{"compound": "ordered Hf0.5Zr0.25Ti0.25O2", "space_group": "P-4m2, #115", "system": "(001)-plane biaxial strain: +1.6%", "method": "PBE", "computed smallest direct gap [eV]": 2.454}